DFT results

clean Al(111) single-crystal surface, ordered monolayer of the carboxylic acid C8H8O2 (R-COOH → RCOO* + ½ H2, R = benzyl), coverage 4.15 molecules nm⁻², 2 per surface cell by rev-vdW-DF2 (remark: this kind of calculation missed its lab check; such tilts were far too large) => mean chain tilt from the substrate normal 58 deg
bare w-ZnO(10-10), ordered monolayer of the carboxylic acid C8H8O2 (R-COOH → RCOO* + H*, R = benzyl, H* on a surface anion), coverage 3.98 molecules nm⁻², 2 per surface cell by rev-vdW-DF2 (remark: this kind of calculation missed its lab check; such tilts were far too large) => mean chain tilt from the substrate normal 51.5 deg
clean Pt(111) single-crystal surface, ordered monolayer of the carboxylic acid C9H18O2 (R-COOH → RCOO* + ½ H2, R = octyl), coverage 4.28 molecules nm⁻², 2 per surface cell by rev-vdW-DF2 (remark: this kind of calculation missed its lab check; such tilts were far too large) => mean chain tilt from the substrate normal 38.5 deg
unfunctionalized GaN(10-10), ordered monolayer of the phosphonic acid C12H11O3P (R-PO(OH)2 → RPO3H* + H*, R = biphenyl-4-yl, H* on a surface anion), coverage 4.06 molecules nm⁻², 2 per surface cell by rev-vdW-DF2 (remark: this kind of calculation missed its lab check; such tilts were far too large; protons moved, so the layer isn't quite the equation's product) => mean chain tilt from the substrate normal 28 deg
4H-SiC(0001), with one OH on each top Si atom, ordered monolayer of the silanetriol C6H8O3Si (O-H* + R-Si(OH)3 → O-Si(OH)2R* + H2O, R = phenyl), 3.49 molecules per nm², 2 per cell by rev-vdW-DF2 (remark: this kind of calculation missed its lab check; on the hexagonally stacked one of this polytype's two terraces; such tilts were far too large; the silanes aren't cross-linked) => mean chain tilt from the substrate normal 36 deg
bare Co(0001), ordered monolayer of the sulfonic acid C6H6O3S (R-SO3H → RSO3* + ½ H2, R = phenyl), 4.76 molecules per nm², 2 per cell by rev-vdW-DF2 (remark: this kind of calculation missed its lab check; such tilts were far too large) => mean chain tilt from the substrate normal 1 deg
Ge(100)-(2×1), with one H on each dimer atom, ordered monolayer of the alkene C8H7F9 (Ge-H* + R-CH=CH2 → Ge-CH2CH2R*, R = 1H,1H,2H,2H-perfluorohexyl), 3.13 molecules per nm², 2 per cell by rev-vdW-DF2 (remark: this kind of calculation missed its lab check; such tilts were far too large) => mean chain tilt from the substrate normal 42 deg
bare Pd(111), ordered monolayer of the phosphonic acid C12H27O3P (R-PO(OH)2 → RPO3H* + ½ H2, R = dodecyl), 4.36 molecules per nm², 2 per cell by rev-vdW-DF2 (remark: this kind of calculation missed its lab check; r2SCAN+rVV10's magnetism here may be an artefact; such tilts were far too large; without spin, though the layer may be magnetic) => mean chain tilt from the substrate normal 42 deg
clean Cu(110) single-crystal surface, ordered monolayer of the carboxylic acid C7H6O2 (R-COOH → RCOO* + ½ H2, R = phenyl), coverage 4.46 molecules nm⁻², 2 per surface cell by rev-vdW-DF2 (remark: this kind of calculation missed its lab check; such tilts were far too large) => mean chain tilt from the substrate normal 21 deg
clean Ta(110) single-crystal surface, ordered monolayer of the thiol C18H38S (R-SH → RS* + ½ H2, R = octadecyl), coverage 5.21 molecules nm⁻², 2 per surface cell by rev-vdW-DF2 (remark: this kind of calculation missed its lab check; such tilts were far too large) => mean chain tilt from the substrate normal 28.5 deg
clean Ir(111) single-crystal surface, ordered monolayer of the carboxylic acid C12H24O2 (R-COOH → RCOO* + ½ H2, R = undecyl), coverage 4.49 molecules nm⁻², 2 per surface cell by rev-vdW-DF2 (remark: this kind of calculation missed its lab check; such tilts were far too large) => mean chain tilt from the substrate normal 39.5 deg
clean (101) facet of anatase-phase TiO2, ordered monolayer of the thiol C6HF5S (R-SH → RS* + H*, R = pentafluorophenyl, H* on a surface anion), coverage 3.45 molecules nm⁻², 2 per surface cell by rev-vdW-DF2 (remark: this kind of calculation missed its lab check; such tilts were far too large) => mean chain tilt from the substrate normal 46.5 deg
hydroxylated monoclinic HfO2(001) at a bridging-OH density of 7.6 nm⁻², ordered monolayer of the aminosilane C14H16F17NSi (O-H* + R-SiMe2(NMe2) → O-SiMe2R* + HNMe2, R = 1H,1H,2H,2H-perfluorodecyl), coverage 2.53 molecules nm⁻², 2 per surface cell by rev-vdW-DF2 (remark: this kind of calculation missed its lab check; such tilts were far too large) => mean chain tilt from the substrate normal 41.5 deg
unpassivated (110) face of rutile-structured SnO2, ordered monolayer of the phosphonic acid C12H11O3P (R-PO(OH)2 → RPO3H* + H*, R = biphenyl-4-yl, H* on a surface anion), coverage 4.66 molecules nm⁻², 2 per surface cell by rev-vdW-DF2 (remark: this kind of calculation missed its lab check; sensitive to the slab's thickness; such tilts were far too large; not every molecule is bonded to the surface; protons moved, so the layer isn't quite the equation's product) => mean chain tilt from the substrate normal 11.5 deg
clean Au(111) single-crystal surface, ordered monolayer of the amine C4H11N (R-NH2 → RNH2*, R = butyl), coverage 5.49 molecules nm⁻², 2 per surface cell by rev-vdW-DF2 (remark: this kind of calculation missed its lab check; such tilts were far too large; without the herringbone reconstruction; not every molecule is bonded to the surface) => mean chain tilt from the substrate normal 14.5 deg
clean Ti(0001) single-crystal surface, ordered monolayer of the phosphonic acid C18H39O3P (R-PO(OH)2 → RPO3H* + ½ H2, R = octadecyl), coverage 3.85 molecules nm⁻², 2 per surface cell by rev-vdW-DF2 (remark: this kind of calculation missed its lab check; r2SCAN+rVV10's magnetism here may be an artefact; such tilts were far too large; a packing that reacted further is lower, so the layer may not last; without spin, though the layer may be magnetic) => mean chain tilt from the substrate normal 49 deg
bare β-Ga2O3(010), ordered monolayer of the carboxylic acid C7H6O2 (R-COOH → RCOO* + H*, R = phenyl, H* on a surface anion), coverage 4.37 molecules nm⁻², 3 per surface cell by rev-vdW-DF2 (remark: this kind of calculation missed its lab check; such tilts were far too large) => mean chain tilt from the substrate normal 23.3 deg
clean Ta-terminated θ-TaN(0001), ordered monolayer of the phosphonic acid C10H6F17O3P (R-PO(OH)2 → RPO3H* + ½ H2, R = 1H,1H,2H,2H-perfluorodecyl), coverage 3.84 molecules nm⁻², 2 per surface cell by rev-vdW-DF2 (remark: this kind of calculation missed its lab check; such tilts were far too large; a head's P has sunk onto the metal, so it's no plain phosphonate; a packing that reacted further is lower, so the layer may not last; a proton has passed between the heads, so the equation gives their average form) => mean chain tilt from the substrate normal 20.5 deg
pristine (0001) surface of hexagonal La2O3, ordered monolayer of the thiol C12H26S (R-SH → RS* + H*, R = dodecyl, H* on a surface anion), coverage 3.74 molecules nm⁻², 2 per surface cell by rev-vdW-DF2 (remark: this kind of calculation missed its lab check; such tilts were far too large; includes a rearrangement of the surface) => mean chain tilt from the substrate normal 47.5 deg
unfunctionalized RuAl(110), ordered monolayer of the phosphonic acid C11H26NO3P (R-PO(OH)2 → RPO3H* + ½ H2, R = 11-aminoundecyl), coverage 3.19 molecules nm⁻², 2 per surface cell by rev-vdW-DF2 (remark: this kind of calculation missed its lab check; r2SCAN+rVV10's magnetism here may be an artefact; such tilts were far too large) => mean chain tilt from the substrate normal 57.5 deg
unfunctionalized TiN(100), ordered monolayer of the alcohol C4H10O (R-OH → RO* + ½ H2, R = butyl), coverage 4.48 molecules nm⁻², 2 per surface cell by rev-vdW-DF2 (remark: this kind of calculation missed its lab check; such tilts were far too large) => mean chain tilt from the substrate normal 48.5 deg